Computed values

crystal  case  theory  remark  result
melt-quenched amorphous InGaZnO4 (quench rate 3 K/ps)  O atom (bonded to 2 In, 1 Ga and 1 Zn; 2.73 Å from the defect) at an O vacancy holding two H (charge +2; as one H on metal and a hydroxyl; the missing O was bonded to 2 In and 2 Zn; nearest metals In at 2.1 Å, In at 2.1 Å, Zn at 2.2 Å, Zn at 2.5 Å and Ga at 3.4 Å)  DFT (r2SCAN)  not checked against measurements; a learned potential made the glass; without the cell's charged background, about 0.2 eV higher per unit of positive charge; with the core hole its sign may differ  O 1s binding energy shift without final-state effects, relative to the O average in the defect-free film 0.38 eV; O 1s binding energy shift in the initial-state approximation, relative to the same atom without the defect 0.22 eV
amorphous oxide of Ga and Zn in the atomic ratio 1:1  O atom (bonded to 1 Ga and 2 Zn; 3.42 Å from the defect) at interstitial H (charge +1; as a hydroxyl; nearest metals Ga at 2.4 Å, Zn at 2.4 Å, Ga at 3.0 Å, Zn at 3.1 Å and Zn at 3.5 Å)  DFT (r2SCAN)  not checked against measurements; a learned potential made the glass; without the cell's charged background, about 0.2 eV higher per unit of positive charge; with the core hole its sign may differ  O 1s binding energy shift without final-state effects, relative to the O average in the defect-free film -0.12 eV; O 1s binding energy shift in the initial-state approximation, relative to the same atom without the defect 0.01 eV
amorphous In-Ga-Zn oxide (In:Ga:Zn = 2:1:1)  O atom (bonded to 2 In, 1 Ga and 1 Zn; 3.38 Å from the defect) at an O vacancy with one H 2.6 Å away (charge -1; as H on metal; the missing O was bonded to 1 In, 1 Ga and 2 Zn; the metals nearest to the vacant site are Ga at 1.6 Å, In at 1.7 Å, Zn at 2.2 Å, Zn at 2.3 Å and Zn at 3.6 Å)  DFT (r2SCAN)  not checked against measurements; a learned potential made the glass; metals trap two of the electrons, and in HSE06 such forms are almost never as stable as charge +1; without the cell's charged background, about 0.2 eV higher per unit of positive charge; with the core hole its sign may differ  O 1s binding energy shift without final-state effects, relative to the O average in the defect-free film 0.32 eV; O 1s binding energy shift in the initial-state approximation, relative to the same atom without the defect -0.05 eV
a-InGaZnO (In:Ga:Zn = 2:1:3)  O atom (bonded to 2 In and 2 Zn; 2.81 Å from the defect) at interstitial H (charge -1; as H on metal; nearest metals Zn at 1.7 Å, Ga at 1.8 Å, In at 2.6 Å, Ga at 3.0 Å and Zn at 3.0 Å)  DFT (r2SCAN)  not checked against measurements; a learned potential made the glass; usually not the lowest form at this charge; without the cell's charged background, about 0.2 eV higher per unit of positive charge; with the core hole its sign may differ  O 1s binding energy shift without final-state effects, relative to the O average in the defect-free film 0.03 eV; O 1s binding energy shift in the initial-state approximation, relative to the same atom without the defect -0.13 eV
a-InGaZnO (In:Ga:Zn = 3:2:1)  O atom (bonded to 2 In and 1 Ga; 3.40 Å from the defect) at interstitial H (charge -1; as a hydroxyl; nearest metals Ga at 2.3 Å, Ga at 2.6 Å, Zn at 2.6 Å, Ga at 2.7 Å and In at 2.9 Å)  DFT (r2SCAN)  not checked against measurements; a learned potential made the glass; it may ionize in a larger cell; metals trap two of the electrons, and in HSE06 such forms are almost never as stable as charge +1; without the cell's charged background, about 0.2 eV higher per unit of positive charge; with the core hole its sign may differ  O 1s binding energy shift without final-state effects, relative to the O average in the defect-free film -0.33 eV; O 1s binding energy shift in the initial-state approximation, relative to the same atom without the defect -0.15 eV
Ga2O3 with an amorphous structure  O atom (bonded to 3 Ga; 2.86 Å from the defect) at interstitial H (charge -1; as H on metal; nearest metals Ga at 1.5 Å, Ga at 2.6 Å, Ga at 2.6 Å, Ga at 2.7 Å and Ga at 3.4 Å)  DFT (r2SCAN)  not checked against measurements; a learned potential made the glass; usually not the lowest form at this charge; without the cell's charged background, about 0.2 eV higher per unit of positive charge; with the core hole its sign may differ  O 1s binding energy shift without final-state effects, relative to the O average in the defect-free film 0.18 eV; O 1s binding energy shift in the initial-state approximation, relative to the same atom without the defect -0.04 eV
amorphous oxide of In and Zn in the atomic ratio 1:5  O atom (bonded to 1 In and 3 Zn; 3.04 Å from the defect) at an O vacancy (charge +2; the missing O was bonded to 2 In and 2 Zn; nearest metals In at 2.4 Å, In at 2.5 Å, Zn at 2.6 Å, Zn at 2.6 Å and Zn at 3.4 Å)  DFT (r2SCAN)  not checked against measurements; a learned potential made the glass; without the cell's charged background, about 0.2 eV higher per unit of positive charge; with the core hole its sign may differ  O 1s binding energy shift without final-state effects, relative to the O average in the defect-free film 0.08 eV; O 1s binding energy shift in the initial-state approximation, relative to the same atom without the defect 0.30 eV
amorphous In-Ga oxide (In:Ga = 3:1)  O atom (bonded to 4 In; 2.95 Å from the defect) at an O vacancy (charge +2; the missing O was bonded to 4 In; nearest metals In at 2.1 Å, In at 2.2 Å, In at 2.4 Å, In at 2.6 Å and In at 3.5 Å)  DFT (r2SCAN)  not checked against measurements; a learned potential made the glass; the structure isn't a minimum in HSE06; without the cell's charged background, about 0.2 eV higher per unit of positive charge; with the core hole its sign may differ  O 1s binding energy shift without final-state effects, relative to the O average in the defect-free film 0.30 eV; O 1s binding energy shift in the initial-state approximation, relative to the same atom without the defect 0.01 eV
a-InGaZnO (In:Ga:Zn = 1:4:1)  O atom (bonded to 1 In, 1 Ga and 1 Zn; 2.83 Å from the defect) at an O vacancy (charge 0; the missing O was bonded to 1 In and 2 Ga; nearest metals Ga at 1.8 Å, In at 1.8 Å, Ga at 2.6 Å, Ga at 3.3 Å and Ga at 3.3 Å)  DFT (r2SCAN)  not checked against measurements; a learned potential made the glass; with the core hole its sign may differ  O 1s binding energy shift without final-state effects, relative to the O average in the defect-free film -0.49 eV; O 1s binding energy shift in the initial-state approximation, relative to the same atom without the defect 0.04 eV
a-InGaZnO (In:Ga:Zn = 3:1:2)  O atom (bonded to 1 In and 3 Zn; 3.90 Å from the defect) at interstitial H (charge -1; as a hydroxyl; nearest metals Ga at 2.3 Å, Zn at 2.6 Å, In at 2.7 Å, Ga at 2.8 Å and In at 2.8 Å)  DFT (r2SCAN)  not checked against measurements; a learned potential made the glass; it may ionize in a larger cell; metals trap two of the electrons, and in HSE06 such forms are almost never as stable as charge +1; without the cell's charged background, about 0.2 eV higher per unit of positive charge; with the core hole its sign may differ  O 1s binding energy shift without final-state effects, relative to the O average in the defect-free film 0.15 eV; O 1s binding energy shift in the initial-state approximation, relative to the same atom without the defect 0.02 eV
amorphous In2O3  O atom (neighbours In at 2.01 Å (which has 6 O), In at 2.10 Å (5 O), In at 2.14 Å (6 O)), defect-free, quenched sample 5  DFT (r2SCAN)  not checked against measurements; a learned potential made the glass  O 1s binding energy shift without final-state effects, relative to the O average in the defect-free film -0.23 eV
amorphous oxide of In and Zn in the atomic ratio 1:1  O atom (bonded to 3 In and 1 Zn; 3.23 Å from the defect) at an O vacancy with one H 4.2 Å away (charge +1; as H on metal; the missing O was bonded to 3 In and 1 Zn; the metals nearest to the vacant site are In at 2.0 Å, In at 2.3 Å, In at 2.5 Å, Zn at 2.6 Å and Zn at 2.6 Å)  DFT (r2SCAN)  not checked against measurements; a learned potential made the glass; without the cell's charged background, about 0.2 eV higher per unit of positive charge; with the core hole its sign may differ  O 1s binding energy shift without final-state effects, relative to the O average in the defect-free film -0.47 eV; O 1s binding energy shift in the initial-state approximation, relative to the same atom without the defect -0.11 eV
amorphous oxide of In and Zn in the atomic ratio 1:2  O atom (bonded to 2 In and 2 Zn; 2.84 Å from the defect) at an O vacancy holding two H (charge +2; as one H on metal and a hydroxyl; the missing O was bonded to 2 In and 1 Zn; nearest metals Zn at 1.9 Å, In at 2.0 Å, In at 2.0 Å, In at 3.2 Å and Zn at 3.9 Å)  DFT (r2SCAN)  not checked against measurements; a learned potential made the glass; without the cell's charged background, about 0.2 eV higher per unit of positive charge; with the core hole its sign may differ  O 1s binding energy shift without final-state effects, relative to the O average in the defect-free film 0.02 eV; O 1s binding energy shift in the initial-state approximation, relative to the same atom without the defect -0.08 eV
amorphous oxide of In and Ga in the atomic ratio 2:1  O atom (bonded to 3 In and 1 Ga; 2.75 Å from the defect) at an O vacancy holding one H (charge -1; as H on metal; the missing O was bonded to 1 In and 2 Ga; nearest metals In at 1.5 Å, Ga at 2.1 Å, Ga at 2.1 Å, In at 3.2 Å and Ga at 3.4 Å)  DFT (r2SCAN)  not checked against measurements; a learned potential made the glass; the structure isn't a minimum in HSE06; it may ionize in a larger cell; metals trap two of the electrons, and in HSE06 such forms are almost never as stable as charge +1; without the cell's charged background, about 0.2 eV higher per unit of positive charge; with the core hole its sign may differ  O 1s binding energy shift without final-state effects, relative to the O average in the defect-free film -0.01 eV; O 1s binding energy shift in the initial-state approximation, relative to the same atom without the defect 0.09 eV
a-InGaZnO (In:Ga:Zn = 2:3:1)  O atom (bonded to 1 In and 2 Ga; to 3 In and 1 Ga without the defect; 2.57 Å from the defect) at interstitial H (charge -1; as H on metal; nearest metals In at 1.8 Å, Ga at 1.9 Å, In at 2.5 Å, Zn at 2.6 Å and In at 3.2 Å)  DFT (r2SCAN)  not checked against measurements; a learned potential made the glass; usually not the lowest form at this charge; without the cell's charged background, about 0.2 eV higher per unit of positive charge; with the core hole its sign may differ  O 1s binding energy shift without final-state effects, relative to the O average in the defect-free film 0.20 eV; O 1s binding energy shift in the initial-state approximation, relative to the same atom without the defect -0.08 eV
amorphous oxide of In and Ga in the atomic ratio 1:2  O atom (bonded to 2 In and 1 Ga; 3.10 Å from the defect) at an O vacancy holding one H (charge +1; as H on metal; the missing O was bonded to 1 In and 2 Ga; nearest metals Ga at 1.7 Å, In at 2.0 Å, Ga at 2.6 Å, Ga at 3.3 Å and In at 3.4 Å)  DFT (r2SCAN)  not checked against measurements; a learned potential made the glass; without the cell's charged background, about 0.2 eV higher per unit of positive charge; with the core hole its sign may differ  O 1s binding energy shift without final-state effects, relative to the O average in the defect-free film 0.22 eV; O 1s binding energy shift in the initial-state approximation, relative to the same atom without the defect 0.15 eV